Calculations on TiN (001) bonded to ZrN (001) with r2SCAN+rVV10 yield an interfacial work of separation of 1.40 J/m^2, a work of adhesion (limited to the metal's work of cohesion) of 1.40 J/m^2, a contact angle of 102 ° and a vertical distance across the interface of 2.52 angstrom.
Calculations on orthorhombic InGaN2 (010) [wurtzite (10-10)] with a cubic ScN (100) overlayer with r2SCAN+rVV10 yield an interfacial work of separation of 1.40 J/m^2, a shortest nearest-neighbour distance across the interface of 2.20 angstrom and an interface dipole barrier of -0.635 eV.
With r2SCAN+rVV10, we obtain for zinc-blende AlSb (110) with an orthorhombic Nb3B4 (001) overlayer (remark: this method failed a lab check: work of separation) an interfacial work of separation of 2.83 J/m^2.
With r2SCAN+rVV10, we obtain for Ag(111) on HfO2(210) (polar orthorhombic hafnia structure) (remark: this method failed a lab check: a work of adhesion's change between two substrates) an interfacial work of separation of 0.880 J/m^2, a work of adhesion (limited to the metal's work of cohesion) of 0.882 J/m^2 and a contact angle of 107 °.
With r2SCAN+rVV10, we obtain for rhombohedral Al4C3 (0001) with an orthorhombic Ag3Sn (100) overlayer (remark: this method failed a lab check: work of separation) an interfacial work of separation of 0.765 J/m^2.
With r2SCAN+rVV10, we obtain for monoclinic Te2O5 (10-1) with a trigonal Hf2N2S (0001) overlayer, lattice match 2 an interfacial work of separation of 1.40 J/m^2, a shortest nearest-neighbour distance across the interface of 2.00 angstrom and an interface dipole barrier of -0.410 eV.
With r2SCAN+rVV10, we obtain for cuprite Cu2O (111) with a hexagonal Sc2O2S (0001) overlayer an interfacial work of separation of 1.10 J/m^2, a shortest nearest-neighbour distance across the interface of 1.94 angstrom and an interface dipole barrier of -0.526 eV.
Calculations on monoclinic Bi2Se3O10 (100) with a cubic LaAlO3 (110) overlayer with r2SCAN+rVV10 yield an interfacial work of separation of 0.739 J/m^2, a shortest nearest-neighbour distance across the interface of 1.99 angstrom and an interface dipole barrier of -0.818 eV.
Calculations on bcc W (110) with a TaN (10-10) [P-6m2] overlayer, lattice match 4 with r2SCAN+rVV10 yield an interfacial work of separation of 3.63 J/m^2, a shortest nearest-neighbour distance across the interface of 2.01 angstrom and a work function of TaN minus that of W of 0.442 eV.
With r2SCAN+rVV10, we obtain for tetragonal InGaAs2 (100) [zincblende (110)] with a cubic CdSe (110) overlayer an interfacial work of separation of 1.20 J/m^2, a shortest nearest-neighbour distance across the interface of 2.48 angstrom and an interface dipole barrier of -0.00304 eV.
With r2SCAN+rVV10, we obtain for trigonal CaZn2P2 (10-11) with a cubic KBr (110) overlayer an interfacial work of separation of 0.406 J/m^2, a shortest nearest-neighbour distance across the interface of 2.66 angstrom and an interface dipole barrier of -1.07 eV.
Calculations on orthorhombic RbO (011) with a tetragonal MgF2 (100) overlayer with r2SCAN+rVV10 yield an interfacial work of separation of 0.239 J/m^2, a shortest nearest-neighbour distance across the interface of 2.83 angstrom and an interface dipole barrier of 0.954 eV.